amorphous In-Ga-Zn oxide (In:Ga:Zn = 1:3:6), Zn atom (bonded to 5 O at 1.93 to 2.45 Å), defect-free, quenched sample 8
functional: LAK on r2SCAN geometries
remark: such values missed their lab check; a learned potential made the glass
quadrupole coupling C_Q of ⁶⁷Zn: 22.8 MHz

amorphous InZnO_x (In/Zn = 1/5), Zn atom (bonded to 4 O; 2.58 Å from the defect) at interstitial H (charge +1; as a hydroxyl; nearest metals Zn at 2.3 Å, Zn at 2.4 Å, Zn at 2.6 Å, Zn at 2.7 Å and Zn at 2.8 Å)
functional: HSE06 on r2SCAN geometries
remark: such values missed their lab check; a learned potential made the glass; includes a lasting rearrangement of the glass
quadrupole coupling C_Q of ⁶⁷Zn: 18.9 MHz

amorphous Ga-Zn oxide (Ga:Zn = 1:2), Zn atom (bonded to 4 O; 3.71 Å from the defect) at an O vacancy holding two H (charge 0; as two H on metals; the missing O was bonded to 4 Zn; nearest metals Zn at 1.6 Å, Zn at 1.8 Å, Zn at 2.3 Å, Zn at 2.6 Å and Zn at 3.4 Å)
functional: r2SCAN
remark: such values missed their lab check; a learned potential made the glass
quadrupole coupling C_Q of ⁶⁷Zn: 15.7 MHz
field-gradient asymmetry η: 0.86

amorphous In-Ga-Zn-O (In:Ga:Zn = 2:1:3), Zn atom (bonded to 4 O; 3.24 Å from the defect) at an O vacancy holding one H (charge +1; as H on metal; the missing O was bonded to 2 In, 1 Ga and 1 Zn; nearest metals Ga at 1.7 Å, In at 2.2 Å, In at 2.5 Å, Zn at 2.5 Å and Ga at 3.2 Å)
functional: LAK on r2SCAN geometries
remark: such values missed their lab check; a learned potential made the glass; the sign means little, as η is near 1
quadrupole coupling C_Q of ⁶⁷Zn: 30.0 MHz

amorphous In-Ga-Zn-O (In:Ga:Zn = 2:1:2), Zn atom (bonded to 4 O; 3.59 Å from the defect) at an O vacancy with one H 2.9 Å away (charge -1; as H on metal; the missing O was bonded to 2 Ga and 1 Zn; the metals nearest to the vacant site are In at 2.1 Å, In at 2.1 Å, Zn at 2.2 Å, Zn at 3.3 Å and Ga at 3.4 Å)
functional: HSE06 on r2SCAN geometries
remark: such values missed their lab check; a learned potential made the glass; it may ionize in a larger cell; metals trap two of the electrons, and in HSE06 such forms are almost never as stable as charge +1; includes a lasting rearrangement of the glass
quadrupole coupling C_Q of ⁶⁷Zn: 16.3 MHz

amorphous In-Ga-Zn-O (In:Ga:Zn = 1:2:1), Zn atom (bonded to 4 O; 2.90 Å from the defect) at interstitial H (charge -1; as H on metal; nearest metals Ga at 1.6 Å, Zn at 2.6 Å, Ga at 2.8 Å, Zn at 2.9 Å and In at 3.0 Å)
functional: r2SCAN
remark: such values missed their lab check; a learned potential made the glass; usually not the lowest form at this charge; includes a lasting rearrangement of the glass
quadrupole coupling C_Q of ⁶⁷Zn: 12.2 MHz
field-gradient asymmetry η: 0.82

amorphous In-Ga-Zn-O (In:Ga:Zn = 5:1:3), Zn atom (bonded to 4 O at 1.84 to 2.05 Å), pristine, quenched model 6
functional: r2SCAN with semicore states
remark: such values missed their lab check; a learned potential made the glass
quadrupole coupling C_Q of ⁶⁷Zn: -26.8 MHz

amorphous In-Ga-Zn-O (In:Ga:Zn = 4:2:3), Zn atom (bonded to 5 O; 3.94 Å from the defect) at an O vacancy with one H 3.7 Å away (charge -1; as H on metal; the missing O was bonded to 1 In, 1 Ga and 2 Zn; the metals nearest to the vacant site are Zn at 1.6 Å, In at 2.0 Å, In at 2.2 Å, Zn at 2.3 Å and Ga at 3.0 Å)
functional: LAK on r2SCAN geometries
remark: such values missed their lab check; a learned potential made the glass; it may ionize in a larger cell; metals trap two of the electrons, and in HSE06 such forms are almost never as stable as charge +1
quadrupole coupling C_Q of ⁶⁷Zn: 13.9 MHz

amorphous InZnO_x (In/Zn = 1/3), Zn atom (bonded to 3 O; to 4 O without the defect; 2.29 Å from the defect) at an O vacancy holding two H (charge 0; as two H on metals; the missing O was bonded to 4 Zn; nearest metals Zn at 1.7 Å, Zn at 2.0 Å, Zn at 2.5 Å, Zn at 3.1 Å and Zn at 3.4 Å)
functional: r2SCAN
remark: such values missed their lab check; a learned potential made the glass; includes a lasting rearrangement of the glass; the sign means little, as η is near 1
quadrupole coupling C_Q of ⁶⁷Zn: 46.8 MHz
field-gradient asymmetry η: 0.91

amorphous InZnO_x (In/Zn = 1/1), Zn atom (bonded to 4 O; 3.69 Å from the defect) at an O vacancy with one H 2.2 Å away (charge -1; as H on metal; the missing O was bonded to 2 In and 1 Zn; the metals nearest to the vacant site are In at 1.6 Å, In at 1.8 Å, Zn at 2.3 Å, In at 3.2 Å and In at 3.3 Å)
functional: LAK on r2SCAN geometries
remark: such values missed their lab check; a learned potential made the glass; the structure isn't a minimum in HSE06; it may ionize in a larger cell; metals trap two of the electrons, and in HSE06 such forms are almost never as stable as charge +1
quadrupole coupling C_Q of ⁶⁷Zn: -20.5 MHz

amorphous GaZnO_x (Ga/Zn = 1/5), Zn atom (bonded to 5 O at 1.85 to 2.32 Å), pristine, quenched model 3
functional: r2SCAN with semicore states
remark: such values missed their lab check; a learned potential made the glass
quadrupole coupling C_Q of ⁶⁷Zn: -34.3 MHz

amorphous In-Zn oxide (In:Zn = 1:2), Zn atom (bonded to 4 O; 3.86 Å from the defect) at an O vacancy (charge +2; the missing O was bonded to 1 In and 3 Zn; nearest metals Zn at 2.5 Å, In at 2.8 Å, Zn at 2.9 Å, Zn at 3.0 Å and Zn at 3.1 Å)
functional: LAK on r2SCAN geometries
remark: such values missed their lab check; a learned potential made the glass
quadrupole coupling C_Q of ⁶⁷Zn: 21.5 MHz